DFT results

At the rev-vdW-DF2 level, the band of the O-H stretch of hydrogen-bonded OH bonded to Si (the 3rd highest in wavenumber of 3 such; one mode per cell) at the reacting site before the step O-H* + (O)2Hf(NEtMe)2* → (O)3Hf(NEtMe)* + HNEtMe (earlier: Hf(NEtMe)4 binds at O-H and loses NEtMe as HNEtMe, then the grafted group loses NEtMe as HNEtMe to another O-H) on a-SiO₂ with 4.1 surface OH sites per nm² (computational cell 1.5 nm² in area) (remark: one small patch, and a learned potential made the glass) shows a mean length of the stretching bonds of 0.992 Å.